DFT results

According to transition-state theory on HSE06-D3(BJ)//r2SCAN+rVV10, the reaction O-H* + HfCl4 → O-HfCl3* + HCl at a full inhibitor layer of ethanethiol (bound by EtSH + OH* → C2H5S* + H2O; 3.3 per nm²) on non-crystalline HfO<sub>2</sub> with 6.7 surface OH groups per square nanometer (1.19 nm² slab cell, gas phase at 10 Pa) (remark: not checked against measurements; from a constrained structure, not a true saddle; one patch of a glass that a learned potential made; with estimated vibrations) has an Arrhenius activation energy E<sub>a</sub> with the adsorbed state as initial state, T = 250 °C of 0.70 eV, a log10[k(250 °C)/s⁻¹] for the adsorbed precursor state reacting of 6.4 and a log10 of the reactive sticking coefficient at 250 °C of 0.0. At the PBE0-D3(BJ)//ωB97X-D3(BJ) level, the gas-phase EI fragmentation pathway SiH<sub>2</sub>(NH<sub>2</sub>)<sub>2</sub> + e⁻ → SiH(NH<sub>2</sub>)<sub>2</sub> + H⁺ + 2e⁻ (remark: not checked against measurements) shows a reaction threshold energy from thermochemistry at 0 K of 17.38 eV. At the r2SCAN meta-GGA level, Bi at the Cu(111)/α-Al<sub>2</sub>O<sub>3</sub>(0001) coincidence interface with Al-terminated α-Al<sub>2</sub>O<sub>3</sub> (solute substitution for Cu at a distance of 0.9 Å from the interface plane, one solute per 0.72 nm², 13:4 surface-cell coincidence, 13.9° rotation, strain on Al<sub>2</sub>O<sub>3</sub> -4.2% and -4.2%) (remark: not checked against measurements; an idealized interface, with no sites tried inside the Al2O3; the cell's two interfaces act on each other across the thin layer) shows a segregation energy relative to a substitutional site in bulk Cu (negative = favorable segregation) of -1.38 eV. At the r2SCAN + T-matrix and Boltzmann transport level, Pt on Ge's site in zinc-blende GeSi (F-43m) (ordered model, neutral, 1e20 defects/cm³) (remark: this method missed its lab check; rough, as its electronic state depends on the k-points; the real, disordered material conducts heat much less well; rough, as an atom is too loosely held to be harmonic) shows a lattice thermal conductivity κ<sub>L</sub> at room temperature in the mass-only approximation for defect scattering of 46.5 W/m·K and a κ<sub>lat</sub> at room temperature with the defect modeled as a pure force-constant perturbation of 25.8 W/m·K.